compound; space group; system; method; remark; ionisation energy [eV]
Ga2TeSe; P-3m1; two-dimensional structure, 2 layers; HSE06@PBE; doubtful; 5.85